According to r²SCAN, Au on In's site in InAl3As4 [P-43m] (an ordered alloy) (remark: this charge state isn't settled) has a gold Bader net charge at a total defect charge of +1 of -0.19 e and a gold Bader net charge at a total defect charge of 0 of -0.22 e.